DFT results

Formula & Space group & Case & Functional & Remark & Result & lab value \\
\hline
Mn$_2$InTaO$_6$ (manganese indium tantalum oxide) & R3, rhombohedral & neutral manganese-on-indium antisite defect (Mn$_{\mathrm{In}}$), periodic cell with 40 atoms & r2SCAN+rVV10 & - & net spin moment of the cell 6 μB; largest spin moment on one atom 4.317 μB & - \\
MgCd$_2$HgS$_4$ (magnesium cadmium mercury sulfide) & Pm, monoclinic & bismuth replacing magnesium (Bi$_{\mathrm{Mg}}$), 1 of 4 replaced & r2SCAN-L & doubtful: it includes the strain energy of another functional's geometry & substitution energy 3.79 eV & - \\
TiNbO$_4$ (titanium niobium oxide) & Pmma, orthorhombic & (100) surface, thickness t = 7.8 Å & r2SCAN+D3(BJ) & - & theoretical band gap 0.00 eV & - \\
Sc-Ag-Cu-Zn compound Sc$_4$AgCu$_2$Zn & R$\bar{3}$m, rhombohedral & - & vdW-DF3-opt1 & - & density of states within about 0.4 eV of the Fermi level 0.914 states/eV per atom & - \\
PtTeCl$_2$ & P$\bar{1}$, triclinic & - & rev-vdW-DF2 & doubtful: two programs disagree under rev-vdW-DF2 & hole mass (harmonic mean over directions) 1.276 m_e & - \\
ZrSnS4 & P21 & (100) surface, 18.7 Å film & PBEsol & - & ionization energy 6.49 eV & - \\
Mg-Sc-Zn-In compound MgScZnIn & F$\bar{4}$3m, cubic & (110) surface, thickness t = 7.2 Å & HSE06 & - & density of states within about 0.2 eV of the Fermi level 0.460 states/eV per atom & - \\
Mg-La-Bi compound MgLa$_3$Bi$_5$ & P6$_3$/mcm, hexagonal & copper replacing magnesium (Cu$_{\mathrm{Mg}}$), 1 of 4 replaced & PBEsol & - & density of states within about 0.4 eV of the Fermi level 0.580 states/eV per atom & - \\
Hf-Zr-In compound HfZr$_6$In & P$\bar{6}$m2, hexagonal & neutral zirconium vacancy (V$_{\mathrm{Zr}}$) (site 2 of 2), periodic cell with 24 atoms & SOGGA & - & density of states within about 0.4 eV of the Fermi level 1.142 states/eV per atom & - \\
Y$_4$Al$_2$O (yttrium aluminum oxide) & I4/mmm, tetragonal & (100) surface, thickness t = 11.4 Å & LDA & - & density of states within about 0.2 eV of the Fermi level 0.842 states/eV per atom & - \\
CsY2TlSe4 & P-6m2 & (11-20) surface, 8.3 Å film & HSEsol & - & ionization energy 4.93 eV & - \\
Sc-Ga-Al compound ScGaAl & P$\bar{6}$m2, hexagonal & tantalum replacing scandium (Ta$_{\mathrm{Sc}}$), 1 of 12 replaced & LDA & doubtful: it includes the strain energy of another functional's geometry & substitution energy 1.80 eV & - \\
K$_2$PbSnAs$_2$ (potassium lead tin arsenide) & P3m1, trigonal & - & PBEsol & without LO-TO splitting & top optical phonon 206 cm-1 & - \\
MgCdZn2S4 & I-42m & O substituting for S, 1 in 20 & MACE-MPA-0 (machine-learned potential) & - & substitution energy -1.15 eV & - \\
Cr-Al compound Cr$_3$Al$_4$ & I4/mmm, tetragonal & (100) surface, thickness t = 7.5 Å & AM05 & doubtful & net moment 0.54 μB/atom & - \\
La$_2$Ir$_3$RhGe$_4$ (lanthanum iridium rhodium germanide) & P$\bar{4}$m2, tetragonal & neutral rhodium-on-germanium antisite defect (Rh$_{\mathrm{Ge}}$) (site 1 of 3), periodic cell with 30 atoms & r²SCAN & - & mean outward shift of the defect site's first shell of neighbours 0.061 Å; largest shift of a host atom 0.115 Å & - \\
Ba$_2$TiSe$_4$ (barium titanium selenide) & I4/mmm, tetragonal & (100) surface, thickness t = 4.9 Å & r2SCAN+SOC & - & ionization energy 4.62 eV & - \\
Mg9InSn2 & P4/mmm & neutral In-on-Sn antisite, 24-atom cell & AM05 & doubtful & density of states within about 0.4 eV of the Fermi level 0.368 states/eV per atom & - \\
Pd$_8$SnAs$_2$ (palladium tin arsenide) & P$\bar{1}$, triclinic & - & PET-MAD-S 1.6 (machine-learned potential) & - & bulk modulus 142 GPa & - \\
Cr-Ir compound CrIr$_2$ & Cmcm, orthorhombic & (001) surface, thickness t = 10.6 Å & r2SCAN+rVV10 & - & density of states within about 0.2 eV of the Fermi level 1.012 states/eV per atom & - \\
MgHgTe$_2$ (magnesium mercury telluride) & Pmn2$_1$, orthorhombic & (100) surface, thickness t = 11.5 Å & HSE06 & - & theoretical smallest direct gap 2.006 eV & - \\
Cs-Li-Tl-Bi compound CsLiTlBi & R3m, rhombohedral & (11$\bar{2}$0) surface, thickness t = 4.9 Å & HSE06 & - & theoretical smallest direct gap 1.426 eV & - \\
Ga$_3$AlSeTe$_5$ & Cm, monoclinic & - & r2SCAN+rVV10 & - & hole mass (harmonic mean over directions) 0.678 m_e & - \\
CaLaS2 & P4/mmm & (110) surface, 8.6 Å film & optB88-vdW & doubtful & work function 2.31 eV & - \\
LaFeSi$_2$ (lanthanum iron silicide) & Cmcm, orthorhombic & arsenic replacing silicon (As$_{\mathrm{Si}}$) (5-fold site), 1 of 16 replaced & r²SCAN & - & substitution energy -0.20 eV & - \\
Ti$_4$NiPt$_3$Ge$_4$ (titanium nickel platinum germanide) & P$\bar{4}$3m, cubic & - & HSE06 & - & energy of formation -0.96 eV/atom & - \\
Fe-Pt-Ni compound Fe$_5$Pt$_4$Ni & Pmmm, orthorhombic & - & r²SCAN & - & net moment 1.75 μB/atom & - \\
In2Ge2O7 & Fd-3m & Y substituting for In, 1 in 8 & mBEEF & - & theoretical widest gap near the Fermi level 2.252 eV; theoretical gap between filled and empty levels 2.252 eV & undoped In2Ge2O7 (C2/m): band gap = 4.43 eV \\
LaBiO$_2$Te & I4mm, tetragonal & (100) surface, thickness t = 4.0 Å & HSE06 & - & theoretical band gap 2.28 eV & - \\
Rh6Zn5B & Immm & - & PET-OMat-S (machine-learned potential) & - & shear modulus (Hill average) 57.19 GPa; Young's modulus (Hill average) 154.8 GPa; Poisson's ratio (Hill average) 0.354; longitudinal speed of sound in a polycrystal 5.018 km/s; transverse speed of sound in a polycrystal 2.388 km/s; elastic Debye temperature 338.6 K & - \\
BaMgS$_2$ (barium magnesium sulfide) & - & (001)-cut slab, thickness ≈ 9 Å, indices referred to the ordered cell, Pb substituted for the outermost Ba & WC & - & ionization energy 5.36 eV & - \\
Li3LaAs2 & P-3m1 & - & HSE06 & - & energy of formation -1.17 eV/atom & - \\